First-principles data

Crystal  Symmetry  System  Method  Remark  Formation energy E_f [eV]
CsAg2I3  Cmcm  neutral Cu_i, 24-atom simulation cell, with respect to the elemental phases  PBE  doubtful: it includes the strain energy of another functional's geometry  2.22
Mg3Zn2O5  C2/m  neutral V_O (next to 3 Mg and 3 Zn), 30-atom simulation cell, with respect to the elemental phases  SevenNet-l3i5 (machine-learned potential)  -  5.02